Computed values

orthorhombic ZrSi2 (Cmcm), Ge-for-Si substitution (GeSi), Wyckoff 4c site of Si, shortest interatomic distance 2.39 Å (to Si) by r²SCAN (remark: not checked against measurements) => relative formation energy of Ge (most stable site = 0) under extreme Zr-rich conditions, at which a native defect forms at no energy cost 0.09 eV, relative formation energy of Ge (most stable site = 0) under extreme Si-rich conditions, at which a native defect forms at no energy cost 0.09 eV, E_f − E_f,min for Ge sites at mid-range chemical potentials 0.09 eV
tetragonal MoSi2 (I4/mmm), Ge-for-Mo substitution (GeMo) by RPBE (remark: not checked against measurements; may not be converged with the cell's size) => relative formation energy of Ge (most stable site = 0) under extreme Mo-rich conditions, at which a native defect forms at no energy cost 8.15 eV, relative formation energy of Ge (most stable site = 0) under extreme Si-rich conditions, at which a native defect forms at no energy cost 0.12 eV, E_f − E_f,min for Ge sites at mid-range chemical potentials 4.14 eV
CuAl2 (I4/mcm), Ge on Cu's site by GGA-PBEsol (remark: not checked against measurements) => relative formation energy of Ge (most stable site = 0) under extreme Cu-rich conditions, at which a native defect forms at no energy cost 1.26 eV, relative formation energy of Ge (most stable site = 0) under extreme Al-rich conditions, at which a native defect forms at no energy cost 0.00 eV, E_f − E_f,min for Ge sites at mid-range chemical potentials 0.59 eV
CoSi (P213), Ge on Co's site by GGA-PBEsol (remark: not checked against measurements; may not be converged with the cell's size) => relative formation energy of Ge (most stable site = 0) under extreme Co-rich conditions, at which a native defect forms at no energy cost 5.20 eV, relative formation energy of Ge (most stable site = 0) under extreme Si-rich conditions, at which a native defect forms at no energy cost 1.12 eV, E_f − E_f,min for Ge sites at mid-range chemical potentials 3.16 eV
cubic NiSi2 (Fm-3m), Ge interstitial (Ge_{i}) by GGA-PBEsol (remark: not checked against measurements; the real crystal may never be dilute in its defects) => relative formation energy of Ge (most stable site = 0) under extreme Ni-rich conditions, at which a native defect forms at no energy cost 4.42 eV, relative formation energy of Ge (most stable site = 0) under extreme Si-rich conditions, at which a native defect forms at no energy cost 3.71 eV, E_f − E_f,min for Ge sites at mid-range chemical potentials 4.06 eV